Calculated properties

Q: What does DFT (r2SCAN) give for AlSnY (P-6m2) (at the lattice parameters of LaAlSn)?
A: The D(E) averaged from about 0.2 eV below to about 0.2 eV above EF is 0.343 states/eV per atom and the Fermi-surface average of vF is 4.491 10⁵ m/s.

Task: estimate the TPSS result for GeLaPRu2 (I4mm).
Answer: D(E) averaged from about 0.2 eV below to about 0.2 eV above EF 0.446 states/eV per atom

Q: What does r²SCAN+SOC give for Co3LaPd2 (Cmmm) (uniaxial strain ∥ [010]: -3%)?
A: The D(E) averaged from about 0.2 eV below to about 0.2 eV above EF is 0.814 states/eV per atom, the largest single-site spin moment (m_max) is 1.898 μ_B and the highest atom-resolved orbital moment mL in absolute value is 0.077 μ_B.

Q: What does vdW-DF give for Mg2ScZn6 (P6/mmm) (on the lattice of Mg2TiZn6)?
A: The D(E) averaged from about 0.2 eV below to about 0.2 eV above EF is 0.461 states/eV per atom.

Q: What does DFT (PBEsol) give for GaHfTi2 (P4/mmm)?
A: The D(E) averaged from about 0.2 eV below to about 0.2 eV above EF is 0.889 states/eV per atom, the Hill-averaged shear modulus GH is 66.64 GPa, the Young's modulus E in the Hill approximation is 169.2 GPa, the second-order elastic constant C11 is 183.3 GPa, the second-order elastic constant C12 is 97.91 GPa and the second-order elastic constant C13 is 90.44 GPa.

Task: estimate the MS1 result for AlAu5 (P4/mmm) (at the lattice parameters of Pt5Al).
Answer: D(E) averaged from about 0.2 eV below to about 0.2 eV above EF 0.247 states/eV per atom

Task: estimate the DFT (r2SCAN) result for SrPd2As2 (I4/mmm).
Answer: D(E) averaged from about 0.2 eV below to about 0.2 eV above EF 0.380 states/eV per atom, Hill-averaged shear modulus GH 37.65 GPa, Young's modulus E in the Hill approximation 99.02 GPa, second-order elastic constant C11 152.4 GPa, second-order elastic constant C12 41.43 GPa and second-order elastic constant C13 70.32 GPa

Task: estimate the vdW-DF-cx result for MoNiRu2 (P-6m2) (under an applied pressure of 3 GPa).
Answer: D(E) averaged from about 0.2 eV below to about 0.2 eV above EF 1.315 states/eV per atom and Fermi-surface average of vF 3.102 10⁵ m/s

Task: estimate the DFT (PBEsol) result for CoHfNiSi3 (R3m).
Answer: D(E) averaged from about 0.2 eV below to about 0.2 eV above EF 0.351 states/eV per atom, Hill-averaged shear modulus GH 63.39 GPa, Young's modulus E in the Hill approximation 169.1 GPa, second-order elastic constant C11 270.9 GPa, second-order elastic constant C12 111.3 GPa and second-order elastic constant C13 124.2 GPa

Q: What does optB88-vdW give for BaPdAs2 (Cmcm)?
A: The D(E) averaged from about 0.2 eV below to about 0.2 eV above EF is 0.370 states/eV per atom.

Task: estimate the DFT (r2SCAN) result for CdCu2SeSnTe3 (Cm) (uniaxial strain ∥ [010]: -3%).
Answer: D(E) averaged from about 0.2 eV below to about 0.2 eV above EF 0.033 states/eV per atom, strain energy Es 5.008 meV atom⁻¹ and uniaxial tensile stress (negative in compression) -1.861 GPa

Q: What does vdW-DF give for Al2CoNi3 (P2/m)?
A: The D(E) averaged from about 0.2 eV below to about 0.2 eV above EF is 0.818 states/eV per atom, the spin polarization P close to the Fermi level is -34.15 % and the largest single-site spin moment (m_max) is 1.301 μ_B.

Task: estimate the DFT (r2SCAN) result for Fe2La (Fd-3m).
Answer: D(E) averaged from about 0.2 eV below to about 0.2 eV above EF 0.981 states/eV per atom, spin polarization P close to the Fermi level -57.71 % and largest single-site spin moment (m_max) 2.671 μ_B

Q: What does LAK give for Pt3Zr5 (P-4m2)?
A: The D(E) averaged from about 0.2 eV below to about 0.2 eV above EF is 0.664 states/eV per atom.

Q: What does OFR2 give for AuCa2Mg (P4/mmm)?
A: The D(E) averaged from about 0.2 eV below to about 0.2 eV above EF is 0.794 states/eV per atom and the Fermi-surface average of vF is 4.906 10⁵ m/s.

Q: What does DFT-LDA give for Al2GaN2Sb (I-4m2)?
A: The D(E) averaged from about 0.2 eV below to about 0.2 eV above EF is 0.456 states/eV per atom.

Task: estimate the optB88-vdW result for TiMoN (P4/nmm).
Answer: D(E) averaged from about 0.2 eV below to about 0.2 eV above EF 0.620 states/eV per atom

Task: estimate the DFT (PBEsol) result for Zr2TaB6 (P6/mmm).
Answer: D(E) averaged from about 0.2 eV below to about 0.2 eV above EF 0.194 states/eV per atom, Hill-averaged shear modulus GH 229.9 GPa, Young's modulus E in the Hill approximation 538.2 GPa, second-order elastic constant C11 592.8 GPa, second-order elastic constant C12 83.01 GPa and second-order elastic constant C13 165.7 GPa

Task: estimate the vdW-DF3-opt1 result for cubic Al3Zr (under an applied pressure of 12 GPa).
Answer: D(E) averaged from about 0.2 eV below to about 0.2 eV above EF 0.420 states/eV per atom and Fermi-surface average of vF 7.464 10⁵ m/s

Q: What does TPSS give for hexagonal B2Mg?
A: The D(E) averaged from about 0.2 eV below to about 0.2 eV above EF is 0.231 states/eV per atom and the Fermi-surface average of vF is 8.268 10⁵ m/s.

Q: What does vdW-DF-cx give for FeMn2 (C2/c)?
A: The D(E) averaged from about 0.2 eV below to about 0.2 eV above EF is 1.105 states/eV per atom.

Q: What does MS2 give for Au3Cu (Pm-3m) (shear strain of +1.2% between the [110] and [001] directions) (remark: doubtful: the k-mesh, or the interpolation on it, may be too coarse)?
A: The D(E) averaged from about 0.2 eV below to about 0.2 eV above EF is 0.311 states/eV per atom and the Fermi-surface average of vF is 8.397 10⁵ m/s.

Q: What does r²SCAN+rVV10 give for D022 VNi3 (I4/mmm) (-1.5% biaxial strain in the (001) plane)?
A: The D(E) averaged from about 0.2 eV below to about 0.2 eV above EF is 0.634 states/eV per atom, the Fermi-surface average of vF is 2.964 10⁵ m/s, the strain energy Es is 5.474 meV atom⁻¹ and the direction-averaged in-plane stress σip (positive for tension) is -5.282 GPa.

Task: estimate the WC result for NTiZr3 (Pm-3m).
Answer: D(E) averaged from about 0.2 eV below to about 0.2 eV above EF 0.984 states/eV per atom

Q: What does optB88-vdW+U give for PdFeOTe (P4/nmm)?
A: The D(E) averaged from about 0.2 eV below to about 0.2 eV above EF is 0.431 states/eV per atom, the spin polarization P close to the Fermi level is -2.79 % and the largest single-site spin moment (m_max) is 3.843 μ_B.

Q: What does r²SCAN+SOC give for Au2SbSi (R-3m) (at the lattice parameters of Au2GeSb)?
A: The D(E) averaged from about 0.2 eV below to about 0.2 eV above EF is 0.417 states/eV per atom and the Fermi-surface average of vF is 10.01 10⁵ m/s.

Task: estimate the SCAN result for AlCoCuTi (F-43m) (remark: doubtful: a missing or small moment may come from starting with too little spin, or none).
Answer: D(E) averaged from about 0.2 eV below to about 0.2 eV above EF 0.827 states/eV per atom and Fermi-surface average of vF 2.666 10⁵ m/s

Q: What does LDA (VWN) give for BePbTe4Zn2 (P-42m)?
A: The D(E) averaged from about 0.2 eV below to about 0.2 eV above EF is 0.091 states/eV per atom.

Task: estimate the r²SCAN+SOC result for CdPt (P4/nmm).
Answer: D(E) averaged from about 0.2 eV below to about 0.2 eV above EF 0.455 states/eV per atom

Task: estimate the OFR2 result for CO3Rb (R-3c) ((11-20) in-plane biaxial strain of -3.6%) (remark: doubtful: the average over energy may be far from the value at the Fermi level itself, and can even change the other way).
Answer: D(E) averaged from about 0.2 eV below to about 0.2 eV above EF 1.100 states/eV per atom

Q: What does hybrid DFT (HSE06) give for Ge2Se6Te (C2/m)?
A: The D(E) averaged from about 0.2 eV below to about 0.2 eV above EF is 0.092 states/eV per atom.

Task: estimate the optB86b-vdW result for CSnTi2 (R-3m).
Answer: D(E) averaged from about 0.2 eV below to about 0.2 eV above EF 0.609 states/eV per atom and Fermi-surface average of vF 3.796 10⁵ m/s